DFT-PBEsol run on W [Im-3m], randomly placed Mo atoms on W sites, 25.0 per 100 lattice sites finished: Fermi-level DOS per atom = 0.48 states/(eV atom)
DFT-PBEsol run on Rh [Fm-3m], randomly placed Re atoms on Rh sites, 2.9 per 100 lattice sites finished: Fermi-level DOS per atom = 1.2 states/(eV atom)
RPBE on rescaled r²SCAN geometries run on rhodium silicide (RhSi) [Pnma, #62], isolated [100] nanowire with a diameter of 0.79 nm, made, 20-atom Rh₁₀Si₁₀ repeat unit (remark: partly reconstructed from the ideal cut) finished: electronic DOS per atom at the Fermi energy (smearing applied, Fermi energy in the bandgap) = 0.127 states/(eV atom)
DFT-r2SCAN run on vanadium disilicide (VSi₂) [P6₂22, #180], isolated [0001] nanowire with a diameter of 0.95 nm, made, 36-atom V₁₂Si₂₄ repeat unit (remark: magnetic here, unlike the bulk, perhaps spuriously) finished: Fermi-level DOS per atom = 0.206 states/(eV atom)
DFT-r2SCAN run on PtAl2 [Fm-3m], free-standing 1.46 nm thick (110) film, 7 atomic layers finished: Fermi-level DOS per atom = 0.400 states/(eV atom)
DFT-PBEsol run on copper dialuminide (CuAl₂) [I4/mcm, #140], random distribution of Hf on the Al sublattice, c = 11.9/100 per lattice site, or 18% relative to Al sites only finished: Fermi-level DOS per atom = 0.41 states/(eV atom)
r²SCAN on PBEsol geometries run on molybdenum (Mo) [Im3̄m, #229], random distribution of Ag on the Mo sublattice, 12.0 defects per 100 lattice sites finished: Fermi-level DOS per atom = 0.61 states/(eV atom)
RPBE on rescaled r²SCAN geometries run on Al1 Pt1 [P2₁3, #198], freestanding 1.22-nm-thick (100)-oriented thin film, 10 atomic layers, both surfaces ending in Al/Pt, truncated 0.92 Å above the next Al/Pt layer, ordered top-side O adsorbate layer, 4.2 × 10¹⁴ atoms/cm² finished: Fermi-level DOS normalized per conductor atom = 0.239 states/(eV atom)
DFT-PBEsol run on WC [P-6m2], randomly placed Ru atoms on W sites, 11.8 per 100 lattice sites, or 24% of the W sites finished: Fermi-level DOS per atom = 0.27 states/(eV atom)
RPBE on rescaled r²SCAN geometries run on ScAl [Pm-3m], free-standing 0.64 nm diameter [110] nanowire, 8 atoms per repeat, as Al4Sc4 finished: Fermi-level DOS per atom = 1.01 states/(eV atom)
RPBE on rescaled r²SCAN geometries run on zirconium mononitride (ZrN) [Fm3̄m, #225], isolated [110] nanowire with a diameter of 1.07 nm, made, 24-atom Zr₁₂N₁₂ repeat unit finished: Fermi-level DOS per atom = 0.353 states/(eV atom)
DFT-PBEsol run on a-Ir₂₄Ta₃₆N₄₀, quenched from the melt (remark: its elements have begun to separate, so it may depend on the cell's size; a learned potential made the glass) finished: g(EF) = 0.36 states/(eV atom)
RPBE on rescaled r²SCAN geometries run on hafnium mononitride (HfN) [Fm3̄m, #225], isolated [110] nanowire with a diameter of 1.05 nm, made, 24-atom Hf₁₂N₁₂ repeat unit finished: Fermi-level DOS per atom = 0.173 states/(eV atom)
LDA on PBEsol geometries run on nickel monosilicide (NiSi) [Pnma, #62], random distribution of F on the Si sublattice, c = 6.2/100 per lattice site, or 12% relative to Si sites only (remark: many defects may have changed form on relaxing; a cell changed shape, which a film might not allow) finished: Fermi-level DOS per atom = 0.32 states/(eV atom)
r²SCAN on PBEsol geometries run on titanium disilicide (TiSi₂) [Fddd, #70], random distribution of Hf on the Ti sublattice, c = 24.8/100 per lattice site, or 74% relative to Ti sites only finished: Fermi-level DOS per atom = 0.31 states/(eV atom)
LDA on PBEsol geometries run on cobalt disilicide (CoSi₂) [Fm3̄m, #225], random distribution of Pt on the Co sublattice, c = 12.1/100 per lattice site, or 36% relative to Co sites only finished: Fermi-level DOS per atom = 0.26 states/(eV atom)